Q: What does RPBE//rev-vdW-DF2 give for SiHI adsorbed on the Si-terminated Mo<sub>3</sub>Si(110) surface (remark: the same calculation in rev-vdW-DF2 missed its lab check)?
A: The ΔE<sub>f</sub> (vs. SiH<sub>4</sub>(g), HI(g), H<sub>2</sub>(g)) is -1.19 eV.

Q: What does r2SCAN+rVV10//rev-vdW-DF2 give for CCC adsorbed on the Ru(10-15) surface (remark: the same calculation in rev-vdW-DF2 missed its lab check)?
A: The formation energy relative to CH<sub>4</sub>(g) and H<sub>2</sub>(g) is 4.27 eV.

Q: What does HISS give for F at an interstitial site in amorphous Ga-Zn oxide (Ga:Zn = 5:1 at. ratio) (site where it relaxes to a fluoride ion in charge state -1, F coordinated to two Ga atoms at 1.93 and 2.18 Å, E<sub>F</sub> at the CBM, relative to ½F<sub>2</sub>) (remark: a learned potential made the glass; not checked against measurements; one site in one model)?
A: The defect formation energy E^f[X^q] for q = -1 is -4.07 eV.

Q: What does rev-vdW-DF2 give for surface-bound NH<sub>2</sub>NH on (001)-oriented, Mo/N-terminated beta-phase Mo<sub>2</sub>N (remark: this method missed its lab check)?
A: The formation energy relative to NH<sub>3</sub>(g) and H<sub>2</sub>(g) is -0.10 eV.

Q: What does rev-vdW-DF2 give for Pt(CH3)3 adsorbed on Si-terminated PtSi(011) (axes b < a < c) (remark: this method missed its lab check; some starts fell apart, so it may be short-lived)?
A: The E<sub>form</sub> (ref. Pt(s), CH<sub>4</sub>(g), H<sub>2</sub>(g)) is 1.76 eV.

Q: What does RPBE//rev-vdW-DF2 give for Ni(CH<sub>3</sub>N(CH<sub>2</sub>)CH<sub>2</sub>CH<sub>2</sub>N(CH<sub>3</sub>)CH<sub>3</sub>) on the Al/Ni-terminated NiAl(110) surface (remark: the same calculation in rev-vdW-DF2 missed its lab check)?
A: The energy of formation from Ni(s), CH<sub>4</sub>(g), NH<sub>3</sub>(g) and H<sub>2</sub>(g) is 8.21 eV.

Q: What does r2SCAN+rVV10//rev-vdW-DF2 give for CH<sub>3</sub>CC adsorbed at the (011) face of IrSi with Si termination (axis convention b < a < c) (remark: the same calculation in rev-vdW-DF2 missed its lab check)?
A: The formation energy relative to CH<sub>4</sub>(g) and H<sub>2</sub>(g) is 3.67 eV.

Task: estimate the r2SCAN+rVV10//rev-vdW-DF2 result for CHC(CH)N adsorbed on the Si-terminated CoSi<sub>2</sub>(111) surface (remark: the same calculation in rev-vdW-DF2 missed its lab check).
Answer: ΔE<sub>f</sub> (vs. CH<sub>4</sub>(g), NH<sub>3</sub>(g), H<sub>2</sub>(g)) 4.75 eV

Task: estimate the rev-vdW-DF2 result for Al(C2H5)3Br adsorbed on Al/Sc-terminated Al3Sc(111) (remark: this method missed its lab check).
Answer: energy of formation from Al(s), HBr(g), CH<sub>4</sub>(g) and H<sub>2</sub>(g) 1.58 eV

Task: estimate the hybrid DFT (HSE06) result for a Si vacancy close to the SiO<sub>2</sub>/4H-SiC interface, SiO<sub>2</sub> covering both polar faces of the 4H-SiC (3.8 Å into the 4H-SiC from interface 2, the C face, (000-1), of 4H-SiC against SiO2, at a site bonded to 4 C, Fermi level at the VBM of 4H-SiC, against Si) (remark: one site in one model; the defect moves or rebonds away from this site; not checked against measurements).
Answer: E^f (q = +2) 4.08 eV, E^f (q = +1) 5.32 eV and E^f (q = 0) 7.30 eV

Q: What does RPBE//rev-vdW-DF2 give for AlH3Br adsorbed on W(110) (remark: the same calculation in rev-vdW-DF2 missed its lab check)?
A: The E<sub>form</sub> (ref. Al(s), HBr(g), H<sub>2</sub>(g)) is -3.50 eV.

Task: estimate the DFT (r2SCAN) result for interstitial N<sub>2</sub> in an amorphous In–Ga–Zn oxide with atomic ratio In:Ga:Zn = 1:1:2 (void-edge site that at charge 0 holds an end-on N<sub>2</sub> molecule, distal N not bonded to a metal, proximal N 2.49 Å from Zn, Fermi energy at the conduction band bottom, N<sub>2</sub> gas as reference) (remark: a learned potential made the glass; not checked against measurements; without dispersion; one site in one model).
Answer: defect formation energy E^f[X^q] for q = 0 1.68 eV

Task: estimate the optB88-vdW//rev-vdW-DF2 result for AlBr(CH<sub>3</sub>CH(CH<sub>2</sub>)CH<sub>3</sub>)3 adsorbed on the Al termination of γ-TiAl(110) (remark: the same calculation in rev-vdW-DF2 missed its lab check).
Answer: energy of formation from Al(s), HBr(g), CH<sub>4</sub>(g) and H<sub>2</sub>(g) 4.63 eV

Task: estimate the rev-vdW-DF2 result for SiIN(CH3)2 adsorbed on Si-terminated ZrSi2(021) (axes c < a < b) (remark: this method missed its lab check).
Answer: ΔE<sub>f</sub> (references: CH<sub>4</sub>(g), NH<sub>3</sub>(g), SiH<sub>4</sub>(g), HI(g), H<sub>2</sub>(g)) -0.56 eV

Q: What does optB88-vdW//rev-vdW-DF2 give for SiCl adsorption on Si-terminated MnP-type RhSi(011), axes ordered b < a < c (remark: the same calculation in rev-vdW-DF2 missed its lab check)?
A: The ΔE<sub>f</sub> (vs. SiH<sub>4</sub>(g), HCl(g), H<sub>2</sub>(g)) is -1.53 eV.

Q: What does r2SCAN+rVV10//rev-vdW-DF2 give for SiHOC(CF<sub>3</sub>)(CHC(CF<sub>3</sub>)(O))/Ir(211) (remark: the same calculation in rev-vdW-DF2 missed its lab check)?
A: The ΔE<sub>f</sub> (references: H<sub>2</sub>O(g), CH<sub>4</sub>(g), SiH<sub>4</sub>(g), HF(g), H<sub>2</sub>(g)) is 5.31 eV.

Task: estimate the DD-PBE0 result for a peroxide-type STH defect (q = +2) in a-InGaZnO (In/Ga/Zn = 3/2/1) (at most a few Å from an O site at E<sub>VBM</sub>, starting coordination 3 × In (r = 2.01, 2.04, 2.11 Å), μ<sub>e</sub> at the CBM, vs. the perfect film) (remark: a learned potential made the glass; not checked against measurements, and a related check on crystals missed; one site in one model).
Answer: defect formation energy E^f[X^q] for q = +2 3.49 eV

Q: What does DD-PBE0 give for F interstitial defect in amorphous InGaZnO<sub>4</sub> (at a site where it rests at charge -1 as a fluoride ion, with F bonded to Ga at 2.02 Å, In at 2.22 Å, Zn at 2.29 Å, Fermi level at the conduction band minimum, against ½F2) (remark: a learned potential made the glass; not checked against measurements; one site in one model)?
A: The defect formation energy E^f[X^q] for q = -1 is -3.15 eV.

Task: estimate the RPBE//rev-vdW-DF2 result for CH<sub>3</sub>CHC adsorbed on the Mo(110) surface (remark: the same calculation in rev-vdW-DF2 missed its lab check; some starts fell apart, so it may be short-lived).
Answer: formation energy relative to CH<sub>4</sub>(g) and H<sub>2</sub>(g) 2.77 eV

Task: estimate the DD-PBE0 result for an interstitial O2 molecule in amorphous Ga-Zn oxide (Ga:Zn = 1:1) (at a site beside a void where it rests at charge 0 as a triplet O2 molecule, with O bonded to no metal, and O bonded to no metal, Fermi level at the conduction band minimum, against O2 gas) (remark: a learned potential made the glass; not checked against measurements, and a related check on crystals missed; without dispersion; one site in one model).
Answer: defect formation energy E^f[X^q] for q = 0 0.77 eV, defect formation energy E^f[X^q] for q = -1 -0.77 eV and defect formation energy E^f[X^q] for q = -2 -2.24 eV

Q: What does DFT (r2SCAN) give for an interface-adjacent O vacancy for o-Hf<sub>0.5</sub>Zr<sub>0.5</sub>O<sub>2</sub>(100) on a-SiO<sub>2</sub> (5.7 Å into the amorphous SiO2 from interface 1, at a site bonded to 2 Si, Fermi level at the VBM of orthorhombic Hf0.5Zr0.5O2, against O2 molecules) (remark: one site in one model; not checked against measurements)?
A: The E^f (q = 0) is 5.62 eV.

Q: What does HISS give for substitutional F at the O site in a-InGaZnO with In:Ga:Zn = 4:1:1 (O site with In nearest neighbors at 2.05, 2.18, 2.26 and 2.46 Å before doping, E<sub>C</sub> − E<sub>F</sub> = 0, energies referred to ½F<sub>2</sub> and ½O<sub>2</sub>) (remark: a learned potential made the glass; not checked against measurements; one site in one model)?
A: The defect formation energy E^f[X^q] for q = +1 is -1.31 eV and the defect formation energy E^f[X^q] for q = -1 is 0.74 eV.

Q: What does HISS give for a Ga vacancy near the interface of Al2O3 on GaN(0001) (0.8 Å into the GaN from interface 1, the Ga face, (0001), of GaN against Al2O3, at a site bonded to 3 N + 1 O, Fermi level at the VBM of GaN, against α-Ga) (remark: one site in one model; a hybrid's energy for a metal is a doubtful reference; not checked against measurements)?
A: The E^f (q = -1) is 8.98 eV.

Q: What does hybrid DFT (HSE06) give for H_O (one H on an O site) in amorphous In-Ga-Zn oxide with In:Ga:Zn = 1:1:4 (mean over 3 sites with 4 Zn around the site, Fermi level at the conduction band minimum, against ½O2 and ½H2) (remark: a learned potential made the glass; not checked against measurements; some of its traps are shallow in r2SCAN, and may ionise in a larger cell)?
A: The defect formation energy E^f[X^q] for q = -1 is 4.88 eV.